Simulation summary

Task: estimate the r2SCAN+rVV10 result for a free-standing (101) film of 6 cation layers cut from anatase (I41/amd) TiO2 (2×1 cell, bare, doped with 1 Ge for Ti per 39 Å² cell, dopants in the second cation layer) (remark: not checked against measurements).
Answer: average effective coordination number of Ge 6.0, average bond length around germanium 1.888 angstrom, average Bader charge of Ge 2.58 e and mean bond-vector change far from the dopant atoms 0.01 angstrom